Calculated properties

r²SCAN+U+rVV10 gives SnCu<sub>6</sub>O<sub>8</sub> [Fm-3m, no. 225] a B<sub>0</sub> of 152 GPa.

r²SCANh predicts that IrCu<sub>15</sub>B<sub>16</sub>Se<sub>16</sub>S<sub>16</sub> [P1, no. 1] has a cell volume per atom of 15.4 Å3/atom.

r²SCANh gives Na5InO4 [Pmmn] a net magnetic moment μ of 0.00 μ_B/atom.

r²SCAN+rVV10 gives PdSe<sub>2</sub>O<sub>6</sub> [P-3, no. 147] a density ρ of 5.15 g/cc, an energy relative to competing phases of 102 meV/atom and a crystal binding energy relative to isolated atoms of 3.62 eV atom⁻¹.

DFT (r2SCAN) predicts that a BeTa<sub>3</sub>B<sub>5</sub>(21-31) slab [P-62m, no. 189] has an E<sub>surf</sub> of 2.71 J m-2.

the study of adsorption in HSE06+D4 (starting from r²SCAN+rVV10's structures) gives a ThPd<sub>2</sub>La<sub>4</sub>Te<sub>8</sub>(10-1) slab [C2, no. 5] a HSE06-D4 adsorption energy of CO of -0.50 eV.

DFT (r2SCAN) predicts that a Ni<sub>3</sub>Sc(012) slab [Pmc2<sub>1</sub>, no. 26] has an E<sub>surf</sub> of 2.00 J m-2.

DFT (r2SCAN) predicts that the (21-31) surface of YZrRe3Os [R3m] has an E<sub>surf</sub> of 2.59 J m-2.